DFT results

compound & space group & case & method & remark & result \\
\hline
O vacancy occupied by two H in amorphous In-Ga oxide with In:Ga = 1:2 & - & electron chemical potential at the CBM, 8 sampled sites that can bind excess electrons & HISS & a learned potential made the glass; not checked against measurements & site fraction with stable q = 0 62 %; site fraction with stable q = +2 38 % \\
amorphous WO3 with 4.1 OH per nm² (a model of tungsten's native oxide) & - & reaction O-H* + Ru(tmm)(CO)3 → O-Ru(CO)3(tmm·H)* (Ru(tmm)(CO)3 = tricarbonyl(trimethylenemethane)ruthenium) at a full inhibitor layer of butylphosphonic acid (bound by BuPO3H2 + OH* → PC4H10O3* + H2O; 1.4 per nm²), 1.46 nm² cell & r2SCAN+rVV10 & not checked against measurements; one patch of a glass that a learned potential made & ΔETS (vs. separated reactants) 0.01 eV; activation barrier from the adsorbed state 0.75 eV; ΔE‡ shift of the TS level by the inhibitor (inhibited − uninhibited, best site on each) -0.21 eV; reaction energy from the separated reactants to the adsorbed products -1.00 eV \\
gaseous ZrCl2(OH)⁻ & - & singlet, anion of: dichloro(hydroxo)zirconium & PBE0-D3(BJ)//ωB97X-D3(BJ) & - & singlet–triplet electronic energy gap (ET − ES) 0.12 eV \\
solid Ti(C6H10NO2)2(OtBu)2 (C6H10NO2 has SMILES CC([O-])=CC(=O)N(C)C) & - & C2/c molecular crystal with 2 formula units in the primitive unit cell & r2SCAN+rVV10//rev-vdW-DF2 & the same calculation in rev-vdW-DF2 missed its lab check on differences between like compounds & electronic sublimation energy (no vibrational corrections) 162.5 kJ/mol; enthalpy of sublimation at 298 K, estimated as the static sublimation energy minus 2RT 157.5 kJ/mol \\
reaction O2* → 2 O* on Ru(0001) precovered with 1.3 chd per nm² & - & 1.59 nm² cell, chd: 1,3-cyclohexadiene & r2SCAN+rVV10//rev-vdW-DF2 & not checked against measurements; an adsorbed state may be short-lived; the search may have missed a lower arrangement of the layer & reaction energy for separately adsorbed reactants and products -4.05 eV \\
vacant O site in amorphous Ga–Zn oxide (Ga:Zn = 2:1) & - & number of atoms: 168, sample index: 2 & r2SCAN + transition-state theory & a learned potential made the glass; not checked against measurements & log10 diffusion coefficient (cm²/s) of the defect with charge +2 at T = 100 °C -21.3; log10 diffusion coefficient (cm²/s) of the defect with charge +2 at T = 200 °C -16.6; log10 diffusion coefficient (cm²/s) of the defect with charge +2 at T = 300 °C -13.6; log10 diffusion coefficient (cm²/s) of the defect with charge +2 at T = 400 °C -11.5 \\
gaseous SO & - & name: sulfur monoxide & r2SCAN-D4//ωB97X-D3(BJ) & not checked against measurements & vertical ionization potential 10.65 eV; IE_ad 10.58 eV; vertical electron affinity (VEA) 0.79 eV; vertical detachment energy (VDE) of the anion 1.10 eV \\
the gas-phase reaction [ZnMe(NMe2)]2 → 2 ZnMe(NMe2) & - & - & a collision-limit estimate on r2SCAN-D4//PBE0-D3(BJ) & not checked against measurements & common logarithm of an upper bound on the high-pressure-limit rate constant in s⁻¹ at 200 °C 5.1; common logarithm of an upper bound on the high-pressure-limit rate constant in s⁻¹ at 300 °C 7.4; common logarithm of an upper bound on the high-pressure-limit rate constant in s⁻¹ at 400 °C 9.0 \\
β-Si₃N₄(0001) (NH₂: 6.0 nm⁻², NH: 6.0 nm⁻²) & - & etch step (*N)2(*NH)Sn(NH2) + HF(g) + H2O(g) → (*N)2(*NH)SnF + H2O(g) + NH3(g) (HF replacing NH2, with H2O as the proton's relay; Sn in place of the reacting Si atom), in-plane cell area of 1.50 nm² & RPBE//r2SCAN+rVV10 & r2SCAN+rVV10 missed its lab check on barriers & activation barrier (from an intermediate) 0.33 eV; transition state energy ETS referenced to the free reactants -0.37 eV; backward barrier from a reaction intermediate 0.48 eV; effective activation energy Ea,eff (largest rise from any state to any subsequent state, desorption included) 0.45 eV \\
7 atomic planes of N-terminated cubic (rock-salt) TiN(111) sandwiched between two bcc Mo(110) electrodes & - & from bottom to top, 10:9:10 cell coincidence, strain no more than 0.9%, close-packed rows aligned & r²SCAN & an idealized interface & Bader charge transfer per unit area, bottom Mo (positive when this Mo donates electrons) 9.8 e/nm²; TiN net Bader charge per unit interface area -19.6 e/nm²; areal Bader charge density of the top Mo 9.8 e/nm² \\
Si & Fd3̄m, no. 227 & C substituting for Si at an undissociated screw dislocation, Burgers vector 1/2⟨110⟩, line along ⟨110⟩, core structure: glide set, reconstructed with a double period, one defect per 15.4 Å of line & r²SCAN & - & nearest-neighbor distance of C in bulk, q = 0 2.01 Å; Löwdin charge of C in the bulk, charge state 0 -0.77 e; relaxation volume in the bulk, charge state 0 -25.1 Å3 \\
amorphous InGaZnO₄ (a-InGaZnO₄) & - & Zn atom (neighbours O at 1.96, 2.01, 2.04 and 2.21 Å; H at 1.66 Å; nearest metal Ga at 2.91 Å; 1.66 Å from the defect) at interstitial H (charge 0; as H on metal; nearest metals Zn at 1.7 Å, Ga at 2.4 Å, In at 2.7 Å, Zn at 2.8 Å and Ga at 2.9 Å) & r²SCAN & a learned potential made the glass; the structure isn't a minimum in HSE06; the isotropic part lacks core polarization; this form is never the stable one in HSE06 & isotropic ⁶⁷Zn hyperfine coupling constant 11.3 MHz; smallest-magnitude ⁶⁷Zn A-tensor principal component -10.4 MHz; ⁶⁷Zn hyperfine principal value (intermediate in magnitude) 13.8 MHz; ⁶⁷Zn HFC tensor principal value of greatest magnitude 30.4 MHz \\
Bi₂CuZr₆ & P6̄2m, no. 189 & crystal structure from r2SCAN & PBEsol + Boltzmann transport with a constant relaxation time & the same calculation in r2SCAN missed its lab check on Hall coefficients for a constant mean free path; so anisotropic that a polycrystal's value can lie far from the mean & low-field Hall coefficient R0 for H ∥ a at T = 295 K 0.791 ×10⁻¹⁰ m³/C; low-field ordinary Hall coefficient RH at 295 K for B ∥ c 24.9 ×10⁻¹⁰ m³/C; direction-averaged initial slope dρ_H/dB of the ordinary Hall resistivity at 295 K (negative if electron-like) 8.83 ×10⁻¹⁰ m³/C \\
1T-SnS₂ (monolayer, free-standing), defect: S adatom & - & - & HSE06 & - & equilibrium charge state at midgap 0.00 e; stable charge state, max. 2 e; stable charge state, min. 0.00 e \\
(101) surface of α-cristobalite SiO₂ with a single-silanol density of 4.9 nm⁻² & - & etch step (*O)3Sn(OH) + HF(g) → (*O)3SnF + H2O(g) (HF replacing OH; Sn in place of the reacting Si atom), in-plane cell area of 1.63 nm² & HSE06-D3(BJ)//r2SCAN+rVV10 & r2SCAN+rVV10 missed its lab check on barriers; a higher saddle may lie on the way; the saddle covers only a later part of the step & activation energy relative to the start of the reaction path 0.21 eV; transition state energy ETS referenced to the free reactants -0.67 eV; effective activation energy Ea,eff (largest rise from any state to any subsequent state, desorption included) 0.78 eV \\
hydroxylated (1̄11) face of monoclinic-phase ZrO₂ with bridge-bonded OH at an areal density of 4.5 nm⁻² & - & loss peak (mostly the O-H stretch of OH bonded to two Zr; the lower in wavenumber of 2 such) in the infrared difference spectrum (after less before, reacting groups only, field normal to the surface, 20 cm-1 line width) of the step O-H* + MoO2Cl2 → O-MoO2Cl* + HCl, simulation cell of 1.3 nm² & r2SCAN+rVV10 & not checked against measurements; the product may have lower forms & integrated IR intensity of a single line as high as the loss peak, per cell 5.0 km/mol \\